DFT results

[HSE06 ΔSCF on r2SCAN+rVV10 geometries] AlN(0001) with 3/4 ML of F (1 ML = one per top-layer Al atom), Mo atom (bonded to 2 O and 2 Cl, and to F of the surface) of intact adsorbed MoO2Cl2, coverage 1.00 per nm² (remark: not checked against measurements; the slab has an unscreened polarization field; a bond of the surface opens; less sure, as electrons probably drifted into a level that the hole pulls down; less sure for a transition metal in a compound): Mo 3d5/2 CLS (reference: Mo bonded to 2 O and 2 Cl in MoO2Cl2 gas) = 0.46 eV
[DFT-PBEsol] diffusion of the pair of substitutional S and a vacancy on Si sites along the coincidence interface of Si-terminated CoSi2(111) with Si-terminated 3C-SiC(111), matched at 9:13 surface cells, rotated by 13.9°, SiC strained by 1.5% and 1.5% (remark: the same calculation in r2SCAN missed its lab check; an idealized interface): energy of the defect at the boundary minus that of the same defect in bulk CoSi2 = -1.62 eV
[hybrid DFT (HSE06)] wurtzite ZnO [No. 186], Re dopant on a Zn site, charge +3, spin 1, about C3v symmetry, nucleus: Zn with 4 O at 1.90 to 2.23 Å, 3.11 Å from the atom with the most spin, mean of 3 alike: C_Q(⁶⁷Zn) = 44.3 MHz, EFG asymmetry parameter η = 0.32, Voronoi atomic spin population ρ = 0.010 electrons, local s-channel spin population (PAW-sphere projection) = 0.005 electrons, p-projected spin magnetization within the atom's PAW sphere = 0.003 electrons, d-orbital spin population in the atom's PAW sphere = 0.002 electrons
[RPBE//rev-vdW-DF2] the reaction Co(CO)4* → Co(CO)3* + CO* on Al/Co-terminated CoAl(110) precovered with 4.4 CO per nm², 0.91 nm² cell (remark: no saddle, as the path falls straight to the products): maximum energy along the proposed reaction path, relative to the gas-phase reactant = -1.43 eV
[rev-vdW-DF2] bilayer of HfSSe (Se-Hf-S from the bottom) on HfSSe (S-Hf-Se from the bottom) in AbC AbC stacking, sites lettered from the bottom, anions in capitals (remark: not checked against measurements): valence-band maximum (VBM) vs. vacuum above the slab = -5.883 eV, conduction band minimum relative to the top vacuum level = -5.236 eV
[RPBE//rev-vdW-DF2] AlH2I adsorbate on Al/Cu-terminated θ-phase CuAl2(101) (remark: the same calculation in rev-vdW-DF2 missed its lab check): adsorption energy E_ads (negative = bound) = -1.09 eV, formation energy E_f with respect to solid aluminum and gaseous HI and H2 = -1.21 eV
[RPBE] PtAl2 [No. 225], O–vacancy defect pair (O_i–V_Al) (remark: not checked against measurements; a lower pair with a displaced host atom isn't counted; a host atom left its site as it relaxed; only metastable, as the same atoms are lower as a pair): ΔE_f relative to the most stable O site (Pt-rich limit set by E_f = 0 for a native defect) = 1.88 eV, ΔE_f relative to the most stable O site (Al-rich limit set by E_f = 0 for a native defect) = 3.55 eV, formation energy relative to the most stable O site, at the midpoint of the chemical potential range = 2.49 eV
[r2SCAN+rVV10] ordered AlSb0.75As0.25 [No. 215], Mg interstitial, an ordered alloy: Bader charge of the Mg atom in charge state +2 = 1.63 e